{"compound": "BaCu₁₄O₈", "space_group": "Pban", "method": "r2SCAN+U", "K0 [GPa]": 69}
{"compound": "Nb₄C₃N", "space_group": "R-3m", "method": "r²SCAN", "formation enthalpy [eV atom⁻¹]": -0.77}